Simulation summary

crystal	symmetry	method	result
AuZnRbSe$_{2}$	Cmme, No. 67	r2SCAN+rVV10	rubidium electric field gradient (V$_{zz}$) 1.70 ×10²¹ V/m²; quadrupole asymmetry parameter for rubidium 0.10; absolute value of the nuclear quadrupole coupling constant of rubidium 5.49 MHz; highest Rb NQR frequency 2.75 MHz; zinc electric field gradient (V$_{zz}$) 1.71 ×10²¹ V/m²; quadrupole asymmetry parameter for zinc 0.23
Pd$_{2}$BaSi$_{4}$	I4/mmm, No. 139	r2SCAN meta-GGA	barium electric field gradient (V$_{zz}$) -5.91 ×10²¹ V/m²; quadrupole asymmetry parameter for barium 0.00; absolute value of the nuclear quadrupole coupling constant of barium 33.7 MHz; highest Ba NQR frequency 16.9 MHz; palladium electric field gradient (V$_{zz}$) -0.22 ×10²¹ V/m²; quadrupole asymmetry parameter for palladium 0.00
La$_{8}$P$_{3}$NTe$_{4}$	R$\bar{3}$m, No. 166	r2SCAN+rVV10	phosphorus electric field gradient (V$_{zz}$) -0.49 ×10²¹ V/m²; quadrupole asymmetry parameter for phosphorus 0.69; nitrogen electric field gradient (V$_{zz}$) 0.19 ×10²¹ V/m²; quadrupole asymmetry parameter for nitrogen 0.00; absolute value of the nuclear quadrupole coupling constant of nitrogen 0.093 MHz; highest N NQR frequency 0.070 MHz
AlAu$_{2}$	Pnma, No. 62	r2SCAN meta-GGA	aluminum electric field gradient (V$_{zz}$) 1.05 ×10²¹ V/m²; quadrupole asymmetry parameter for aluminum 0.01; absolute value of the nuclear quadrupole coupling constant of aluminum 3.71 MHz; highest Al NQR frequency 1.11 MHz
CaNiCuGe2	I-4m2	r2SCAN meta-GGA	calcium electric field gradient (V$_{zz}$) -0.22 ×10²¹ V/m²; quadrupole asymmetry parameter for calcium 0.00; absolute value of the nuclear quadrupole coupling constant of calcium 0.214 MHz; highest Ca NQR frequency 0.046 MHz; nickel electric field gradient (V$_{zz}$) 0.28 ×10²¹ V/m²; quadrupole asymmetry parameter for nickel 0.00
RhPd3	I4/mmm	r2SCAN meta-GGA	rhodium electric field gradient (V$_{zz}$) -0.66 ×10²¹ V/m²; quadrupole asymmetry parameter for rhodium 0.00
Al$_{2}$Pd$_{3}$Ti	P4/mmm, No. 123	r2SCAN meta-GGA	titanium electric field gradient (V$_{zz}$) 0.96 ×10²¹ V/m²; quadrupole asymmetry parameter for titanium 0.00; absolute value of the nuclear quadrupole coupling constant of titanium 5.74 MHz; highest Ti NQR frequency 1.23 MHz; aluminum electric field gradient (V$_{zz}$) 0.13 ×10²¹ V/m²; quadrupole asymmetry parameter for aluminum 0.00
Y2TaC2	C2/c	r2SCAN meta-GGA	tantalum electric field gradient (V$_{zz}$) -27.2 ×10²¹ V/m²; quadrupole asymmetry parameter for tantalum 0.51; absolute value of the nuclear quadrupole coupling constant of tantalum 2088 MHz; highest Ta NQR frequency 435 MHz; carbon electric field gradient (V$_{zz}$) 1.21 ×10²¹ V/m²; quadrupole asymmetry parameter for carbon 0.56
SnBr$_{2}$	Pnma, No. 62	r2SCAN+rVV10	tin electric field gradient (V$_{zz}$) -6.71 ×10²¹ V/m²; quadrupole asymmetry parameter for tin 0.34
C9H10AsNO4	P-1	r2SCAN+rVV10	arsenic electric field gradient (V$_{zz}$) -9.15 ×10²¹ V/m²; quadrupole asymmetry parameter for arsenic 0.80; absolute value of the nuclear quadrupole coupling constant of arsenic 68.8 MHz; highest As NQR frequency 37.9 MHz; nitrogen electric field gradient (V$_{zz}$) -6.07 ×10²¹ V/m²; quadrupole asymmetry parameter for nitrogen 0.54
CsV$_{3}$O$_{19}$P$_{5}$	Cm, No. 8	r2SCAN+U	cesium electric field gradient (V$_{zz}$) -7.05 ×10²¹ V/m²; quadrupole asymmetry parameter for cesium 0.43; absolute value of the nuclear quadrupole coupling constant of cesium 0.584 MHz; highest Cs NQR frequency 0.123 MHz
GaBiTe$_{3}$	P2$_{1}$/m, No. 11	r2SCAN+rVV10	bismuth electric field gradient (V$_{zz}$) 8.53 ×10²¹ V/m²; quadrupole asymmetry parameter for bismuth 0.97; absolute value of the nuclear quadrupole coupling constant of bismuth 87.1 MHz; highest Bi NQR frequency 13.4 MHz; gallium electric field gradient (V$_{zz}$) -4.62 ×10²¹ V/m²; quadrupole asymmetry parameter for gallium 0.05
GaZrSi	Cmcm, No. 63	r2SCAN meta-GGA	zirconium electric field gradient (V$_{zz}$) 0.93 ×10²¹ V/m²; quadrupole asymmetry parameter for zirconium 0.10; absolute value of the nuclear quadrupole coupling constant of zirconium 3.96 MHz; highest Zr NQR frequency 1.19 MHz; gallium electric field gradient (V$_{zz}$) -3.31 ×10²¹ V/m²; quadrupole asymmetry parameter for gallium 0.22
Zr3V2Ga6	Pmmn	r2SCAN meta-GGA	vanadium electric field gradient (V$_{zz}$) 4.45 ×10²¹ V/m²; quadrupole asymmetry parameter for vanadium 0.71; absolute value of the nuclear quadrupole coupling constant of vanadium 5.59 MHz; highest V NQR frequency 1.13 MHz
HgRb$_{2}$I$_{2}$Cl$_{2}$	P2$_{1}$/m, No. 11	r2SCAN+rVV10	chlorine electric field gradient (V$_{zz}$) 8.18 ×10²¹ V/m²; quadrupole asymmetry parameter for chlorine 0.11; absolute value of the nuclear quadrupole coupling constant of chlorine 16.2 MHz; highest Cl NQR frequency 8.10 MHz
NiLaSi$_{2}$	Cmcm, No. 63	r2SCAN meta-GGA	lanthanum electric field gradient (V$_{zz}$) 4.30 ×10²¹ V/m²; quadrupole asymmetry parameter for lanthanum 0.92; absolute value of the nuclear quadrupole coupling constant of lanthanum 21.4 MHz; highest La NQR frequency 4.17 MHz; nickel electric field gradient (V$_{zz}$) 1.60 ×10²¹ V/m²; quadrupole asymmetry parameter for nickel 0.33